crystal  space group  system  method  mean surface energy [J/m²]  mean tensile surface stress averaged over directions [N/m]
Y10Ge3Sb3  #189  (10-11) surface, terminated by 2 Y, with Ge beneath and, on the other side, Sb-terminated, with Y beneath  DFT (r2SCAN)  1.16  1.3